Compound; Case; Method; Remark; Reaction energy (from the separated reactants to the adsorbed products) [eV]
a-HfO2 with an OH site density of 6.7 sites/nm²; "reaction [C6H5FN]* + HfCl4 → Cl* + [C6H5FN]HfCl3 at a full inhibitor layer of FC6H4NH2 (bound by FC6H4NH2 + OH* → C6H5NF* + H2O; 3.3 per nm²), cell footprint 1.19 nm²"; r2SCAN+rVV10; "not checked against measurements; in the adsorbed product the ligand only bridges to the surface; one patch of a glass that a learned potential made"; -0.52